Computed values

crystal; symmetry; system; theory; remark; bulk elastic modulus [GPa]; measured
tetragonal CoFeMnNi₉; #99; -; PET-OMat-S (machine-learned potential); -; 175; -
hexagonal GeLaZn; #194; -; PET-OMAD-S (machine-learned potential); -; 72; -
MoIrNi; P21/m; -; MACE-MPA-0 (machine-learned potential); -; 258; -
cubic IrLiSnZr; #216; -; DFT-PBEsol; -; 152; -
rhombohedral F₆GaSb; #148; -; DFT-PBEsol; -; 16; -
orthorhombic CdSc₂Zn₅; #38; -; MACE-MPA-0 (machine-learned potential); -; 66; -
tetragonal AsHfNi₅; #123; -; SevenNet-0 (machine-learned potential); -; 181; -
rhombohedral Ag₂Cu₂Zn; #166; -; DFT-PBEsol; -; 131; -
cubic N₂TlV; #227; -; B3LYP; -; 116; -
trigonal AsIn₆P₂Sb₃; #156; -; DFT-r2SCAN; -; 51; -
FePt5Zn4; P4/mmm; -; DFT-PBEsol; -; 208; -
rhombohedral AlCo₃Ti₂; #166; -; SevenNet-l3i5 (machine-learned potential); -; 189; -
orthorhombic N₃Nb₄; #65; -; PET-MAD-S 1.6 (machine-learned potential); -; 261; -
rhombohedral O₈SbV₃Zn₂; #166; -; DFT-r2SCAN; not the ground state; 161; -
tetragonal GeNbTa; #139; -; DFT-r2SCAN; -; 184; -
monoclinic CrV₁₀; #12; -; DFT-r2SCAN; -; 199; -
V4AlSn; I422; -; DFT-r2SCAN; -; 139; -
hexagonal close-packed nickel; -; -; DFT-r2SCAN; -; 210; Ni (Fm-3m): bulk modulus 183 GPa (polycrystal, 293 K)
rhombohedral CdHg₂Te₅Zn₂; #160; -; MACE-MPA-0+D3(BJ) (machine-learned potential); -; 44; -
Zn2CdBe4STe6; Cm; -; PET-MAD-S 1.6 (machine-learned potential); -; 53; -
trigonal AlCo₂Pb₂; #164; -; DFT-r2SCAN; -; 50; -
trigonal Au₂CoIn₂; #156; -; PET-OMat-S (machine-learned potential); -; 85; -
trigonal Br₆Ca₆O₂S; #162; -; r2SCAN+D3(BJ); -; 27; -
tetragonal GeRu₂SiY; #107; -; SevenNet-0 (machine-learned potential); -; 140; -
Ba5Bi2OTe; P4/mmm; -; SevenNet-0+D3(BJ) (machine-learned potential); -; 33; -
monoclinic Ag₂HgSe₃SnTe; #8; -; N12; -; 44; -
orthorhombic Ir₂Pd₃RuSi₃; #38; on the lattice of RuPd3Ni2Si3; DFT-r2SCAN; -; 329; -
GdLi2Au3; P4/mmm; -; SevenNet-l3i5 (machine-learned potential); -; 58; -
Sc2InSe; R3m; -; PET-OMAD-S (machine-learned potential); -; 72; -
rhombohedral BaSiZn₂; #160; -; MACE-MPA-0 (machine-learned potential); -; 41; -
TiTa2Mo; P4/mmm; -; PET-OMat-S (machine-learned potential); -; 166; -
tetragonal Al₇AsSb₆; #119; -; PET-OMAD-S (machine-learned potential); -; 53; -